According to DFT-HSE06, the (01-11) facet of Mg2ZnSb2 [P3m1, #156] (Sb-terminated, with Mg beneath, from the bulk band edges) has an ionization energy of 4.69 eV.

At the DFT-r2SCAN level, a dilute Cu impurity in Ru2B3 [P63/mmc, #194] (remark: it replaces Ru) shows a solution energy at the solubility limit of 2.08 eV and a volume change of the host lattice of -0.7 Å³ per solute atom.

According to r²SCAN with HSE06 band edges, Ni replacing Ge (NiGe) in K2NiF4-type Ca2GeO4 [I4/mmm, #139] (remark: further charges may be stable) has a number of unpaired spins in charge state 0 of 0.00, a number of unpaired spins in charge state -1 of 1 and a number of unpaired spins in charge state -2 of 2.

According to DFT-r2SCAN, a configurationally random alloy of Sc0.25Y0.75B12 [Fm-3m, #225] has a ΔE_f of -0.26 eV/atom.